Simulation summary

wurtsalt ZnZrN2; r²SCAN; crystallographic density Dx: 6.23 g/cc; energy above the convex hull of competing phases: -57 meV atom⁻¹; cohesive energy: 5.30 eV atom⁻¹
monoclinic Br6 Cu1 K2 Mn1 (space group P21/c); r2SCAN+U+rVV10; enthalpy of formation: -1.28 eV atom⁻¹